First-principles data

Task: estimate the rVV10 result for a 2D sheet of MoSe₄Ti (space group Cm) (1 ML).
Answer: DOS within ~0.2 eV of EF 0.627 states/eV per atom

Task: estimate the HSEsol result for InO₄W (space group Cmmm).
Answer: DOS within ~0.2 eV of EF 0.105 states/eV per atom

Q: What does DFT-LDA give for As substituting for Si in Ir2Si (space group Fm-3m) (1 in 8)?
A: The DOS within ~0.4 eV of EF is 0.749 states/eV per atom.

Task: estimate the rev-vdW-DF2 result for a Ge_C center in C₂Hf₄Si (space group P2₁/m) (1 of 8 replaced).
Answer: DOS within ~0.4 eV of EF 0.426 states/eV per atom